First-principles data

Within CCSD(T)//ωB97X-D3(BJ), the gas-phase dissociative electron attachment e⁻ + B(vinyl) → B⁻ + C2H3 (remark: not checked against measurements) is found to have a thermochemical threshold at 0 K of 3.96 eV.
Within CCSD(T)//ωB97X-D3(BJ), the gas-phase dissociative electron attachment e⁻ + (SiMeCl2)2 → CH3SiCl2SiCl2 + CH3⁻ (parent molecule: 1,1,2,2-tetrachloro-1,2-dimethyldisilane) (remark: not checked against measurements) is found to have a thermochemical threshold at 0 K of 3.80 eV.
the gas-phase dissociative electron attachment e⁻ + ZnMe(SiMe3) → Zn(SiMe3)⁻ + CH3 was studied in ωB97M-V//ωB97X-D3(BJ) (remark: not checked against measurements), where its thermochemical threshold at 0 K equals 2.16 eV.
Within B2GP-PLYP-D3(BJ)//ωB97X-D3(BJ), Cl⁻ production by DEA to gas-phase ZnClI with ZnI as the neutral fragment (remark: not checked against measurements) is found to have a thermochemical threshold at 0 K of 0.73 eV.
Within r²SCAN-D4//ωB97X-D3(BJ), H-atom loss on electron ionization of gaseous SiH₂I (products: SiHI⁺ + H + 2 e⁻) (remark: not checked against measurements) is found to have a thermochemical threshold at 0 K of 11.26 eV.
the gas-phase ion-pair formation e⁻ + InH2(OMe) → InH2⁺ + OCH3⁻ + e⁻ was studied in ωB97M-V//ωB97X-D3(BJ) (remark: not checked against measurements), where its thermochemical threshold at 0 K equals 8.49 eV.
the ionizing collision of an electron with a free CHF₂CHF₂ molecule producing CHF₂CHF + F⁺ + 2e (parent molecule: 1,1,2,2-tetrafluoroethane) was studied in PBE0-D3(BJ)//ωB97X-D3(BJ), where its thermochemical threshold at 0 K equals 22.36 eV.
the gas-phase dissociative electron attachment e⁻ + TaMeCl3 → TaMeCl2⁻ + Cl was studied in PBE0-D3(BJ)//ωB97X-D3(BJ) (remark: not checked against measurements; a ground state's spin is unsure), where its thermochemical threshold at 0 K equals 3.65 eV.
Within ωB97M-V//ωB97X-D3(BJ), the gas-phase dissociative ionization e⁻ + SiMe3(SH) → SiMe2(SH)⁺ + CH3 + 2 e⁻ (remark: not checked against measurements) is found to have a thermochemical threshold at 0 K of 10.10 eV.
the gas-phase dissociative electron attachment e⁻ + MnO2Cl → MnO2⁻ + Cl was studied in ωB97M-V//ωB97X-D3(BJ) (remark: not checked against measurements; unsure, as CCSD(T) disagrees; a ground state's spin is unsure), where its thermochemical threshold at 0 K equals 0.58 eV.
the gas-phase dissociative ionization e⁻ + tBuF → CH3CFCH3⁺ + CH3 + 2 e⁻ (parent molecule: tert-butyl fluoride) was studied in CCSD(T)//ωB97X-D3(BJ), where its thermochemical threshold at 0 K equals 10.99 eV.
Within ωB97M-V//ωB97X-D3(BJ), the gas-phase dissociative electron attachment e⁻ + SnH2(tBu) → SnH2⁻ + tBu (remark: not checked against measurements) is found to have a thermochemical threshold at 0 K of 0.18 eV.
the gas-phase dissociative electron attachment e⁻ + WF2Cl → WF2 + Cl⁻ was studied in PBE0-D3(BJ)//ωB97X-D3(BJ) (remark: not checked against measurements; a ground state's spin is unsure), where its thermochemical threshold at 0 K equals 0.70 eV.
Within r²SCAN-D4//ωB97X-D3(BJ), the gas-phase dissociative ionization e⁻ + GeF4 → GeF3⁺ + F + 2 e⁻ (remark: not checked against measurements) is found to have a thermochemical threshold at 0 K of 15.37 eV.
O⁻ production by DEA to gas-phase PtOCl with PtCl as the neutral fragment was studied in CCSD(T)//ωB97X-D3(BJ) (remark: not checked against measurements; some of this molecule's thresholds have a large triples correction; a ground state's spin is unsure), where its thermochemical threshold at 0 K equals 2.69 eV.
the formation of [ZnCl]⁻ together with rearranged [NC₄H₈]⁺ by electron impact on ZnCl(NC₄H₈)(g) (ligand: pyrrolidino) was studied in ωB97M-V//ωB97X-D3(BJ) (remark: not checked against measurements), where its thermochemical threshold at 0 K equals 5.82 eV.
Within B2GP-PLYP-D3(BJ)//ωB97X-D3(BJ), the ionizing collision of an electron with a free CoH(CO)₂ molecule producing Co(CO)₂ + H⁺ + 2e (remark: not checked against measurements; the double hybrid and the other functionals disagree; spin-contaminated) is found to have a thermochemical threshold at 0 K of 14.82 eV.
Within B2GP-PLYP-D3(BJ)//ωB97X-D3(BJ), the gas-phase ion-pair formation e⁻ + AlMe2(Me-amd) → AlMe2⁺ + Me-amd⁻ + e⁻ (Me-amd: N,N'-dimethylacetamidinato) (remark: not checked against measurements) is found to have a thermochemical threshold at 0 K of 9.57 eV.
Within r²SCAN-D4//ωB97X-D3(BJ), the gas-phase dissociative ionization e⁻ + Nb(O)Me2 → NbMe2⁺ + O + 2 e⁻ (remark: not checked against measurements) is found to have a thermochemical threshold at 0 K of 14.47 eV.
Within r²SCAN-D4//ωB97X-D3(BJ), dissociative electron capture by gaseous TiH₃ to give TiH₂⁻ and atomic hydrogen (remark: not checked against measurements; a ground state's spin is unsure) is found to have a thermochemical threshold at 0 K of 1.85 eV.
C₂H₄(g) + e⁻ → CH₂⁻(g) + CH₂(g) (parent molecule: ethylene) was studied in ωB97M-V//ωB97X-D3(BJ) (remark: not checked against measurements), where its thermochemical threshold at 0 K equals 6.80 eV.
Within ωB97M-V//ωB97X-D3(BJ), the gas-phase dissociative electron attachment e⁻ + RhMeF2 → RhF2 + CH3⁻ (remark: not checked against measurements) is found to have a thermochemical threshold at 0 K of 1.67 eV.
the gas-phase dissociative ionization e⁻ + HfCl2(NEt2) → HfCl2⁺ + NEt2 + 2 e⁻ was studied in ωB97M-V//ωB97X-D3(BJ) (remark: not checked against measurements), where its thermochemical threshold at 0 K equals 11.58 eV.
Within ωB97M-V//ωB97X-D3(BJ), the gas-phase dissociative ionization e⁻ + ZnMe(OSiH3) → ZnMe + SiH3O⁺ (rearranged) + 2 e⁻ (remark: not checked against measurements) is found to have a thermochemical threshold at 0 K of 10.80 eV.